First-principles data

amorphous oxide with a metal composition of In:Ga:Zn = 1:2:1, Ga atom (neighbours O at 1.89, 1.90 and 1.93 Å; nearest metal Ga at 2.88 Å; 1.68 Å from the defect) with the most spin in its sphere at an O vacancy (charge +1; the missing O was bonded to 2 Ga and 1 Zn; nearest metals Ga at 1.7 Å, Zn at 2.0 Å, Ga at 2.6 Å, Zn at 3.4 Å and Ga at 3.5 Å) / LAK on r2SCAN geometries (remark: a learned potential made the glass; this form is never the stable one in HSE06) / net s spin on the atom (in its PAW sphere) 0.176 electrons / net p spin on the atom (in its PAW sphere) 0.130 electrons / net d spin on the atom (in its PAW sphere) -0.002 electrons
gas-phase reaction WF6 + cyclo[OSiH2OSiH2OSiH2] → W(OSiH2OSiH2OSiH2F)F5, second reactant: a molecular model of a siloxane ring of three Si; surface modeled: silica / PBE0-D3(BJ)//ωB97X-D3(BJ) (remark: not checked against measurements; part of the path wasn't followed, so the barrier may be higher) / activation enthalpy at 298 K (from separated reactants, singlet path) 75.2 kJ/mol
Cl-terminated Si(100)-(2×1), one Cl per surface dimer atom, reaction Cl* + GeH4 → H* + GeH3Cl, at a gas pressure of 10 Pa, in a 1.18 nm² simulation cell / transition-state theory on optB88-vdW//r2SCAN+rVV10 (remark: r2SCAN+rVV10 missed its lab check on sticking probabilities) / Arrhenius activation energy of the reaction from the adsorbed state (250 °C) 1.52 eV / log10 of the rate constant of the reaction from the adsorbed state in s⁻¹ (250 °C) -3.7 / log10 of the reverse rate constant in s⁻¹ (250 °C) 2.1 / log10 of the reaction probability per collision (250 °C) -16.1
N DB with two Ga back bonds and one Al back bond near the Si3N4/Al0.25Ga0.75N interfaces on the polar faces, 1.0 Å into the Al0.25Ga0.75N from interface 2, the N face, (000-1), of Al0.25Ga0.75N against Si3N4, total charge +1, reaction: N-H + H on an anion → bare N + H2 / r²SCAN (remark: one path at one site in one model; the bonds that change differ from those named; the end was held apart, and is no minimum; a lower spin state wasn't relaxed; not checked against measurements) / energy of the final state relative to the neutral dangling bond alone, H2 in the gas and a hole at the valence edge of Al0.25Ga0.75N -0.56 eV
H interstitial in amorphous In-Ga-Zn-O (In:Ga:Zn = 1:1:2), structure 1, 162 atoms per cell / r2SCAN + transition-state theory (remark: a learned potential made the glass; the activation energy is too high, to judge by measurements) / log10 of the defect's diffusivity in cm²/s (charge +1, at 100 °C) -17.3 / log10 of the defect's diffusivity in cm²/s (charge +1, at 200 °C) -14.1 / log10 of the defect's diffusivity in cm²/s (charge +1, at 300 °C) -12.0 / log10 of the defect's diffusivity in cm²/s (charge +1, at 400 °C) -10.5
amorphous GaZnO_x (Ga/Zn = 1/5), Zn atom (bonded to 4 O; 3.60 Å from the defect) at an O vacancy holding one H (charge -1; as H on metal; the missing O was bonded to 2 Ga and 1 Zn; nearest metals Ga at 1.7 Å, Zn at 1.8 Å, Ga at 2.5 Å, Zn at 3.1 Å and Zn at 3.3 Å) / r²SCAN (remark: not checked against measurements; a learned potential made the glass; metals trap two of the electrons, and in HSE06 such forms are almost never as stable as charge +1; without the cell's charged background, about 0.2 eV higher per unit of positive charge; with the core hole its sign may differ) / initial-state Zn 1s binding-energy shift (relative to its element's mean in the defect-free film) 0.22 eV / initial-state Zn 1s binding-energy shift (relative to the same atom without the defect) 0.17 eV
Au at an Ti site in a-TiN, unweighted average over sites / PBEsol on r2SCAN geometries (remark: not checked against measurements; a learned potential made the glass; some hops differ from the host atom's; some hops don't start from their lowest state; sites were chosen for an easy hop of the host's atom) / binding energy to a neighbouring Ti vacancy (positive if they attract) -0.17 eV
unmodified copper (111), ordered monolayer of the sulfonic acid C6H6O3S (R-SO3H → RSO3* + ½ H2, R = phenyl), areal density 5.21 nm⁻², 2-molecule supercell / rev-vdW-DF2 (remark: this kind of calculation missed its lab check; such tilts were far too large) / mean tilt of the tails from the surface normal 13 degrees
otherwise hydrogen-covered (0001) face of 4H-SiC with bilayer steps, reaction CH3* → CH3(g) (desorption of a radical) at a surface C atom at a step's edge, co-adsorbed H on an adjacent C, slab supercell with 2.62 nm² surface area per side / ωB97M-V//r2SCAN+rVV10 (remark: not checked against measurements) / desorption energy 3.66 eV
a 5-layer stack of MoS2 in AbA CaC BcB AbA BaB stacking, sites lettered from the bottom, anions in capitals / r2SCAN+rVV10 (remark: not checked against measurements) / conduction band minimum relative to the vacuum above (at K) -4.387 eV / share of the conduction band minimum on layer 1 from the bottom 0.00 % / share of the conduction band minimum on layer 2 from the bottom 0.00 % / share of the conduction band minimum on layer 3 from the bottom 0.00 % / share of the conduction band minimum on layer 4 from the bottom 100 % / share of the conduction band minimum on layer 5 from the bottom 0.00 %
diamond-cubic Ge (Fd-3m), Pt on Ge's site, net spin 1 μB at charge +1 and 0 μB at charge 0 / HISS (remark: the spin is unsure; such barriers missed their lab check, and real ones can be far lower) / Marcus capture barrier (electron capture at charge +1) 1.43 eV / Marcus capture barrier (hole capture at charge 0) 0.00 eV
amorphous InGaO_x (In/Ga = 1/5), O atom (neighbours Ga at 1.84 Å (which has 4 O), Ga at 1.88 Å (5 O), Ga at 2.07 Å (5 O)), quenched structure 1, no defects / r²SCAN (remark: not checked against measurements; a learned potential made the glass) / initial-state O 1s binding-energy shift (relative to its element's mean in the defect-free film) -0.56 eV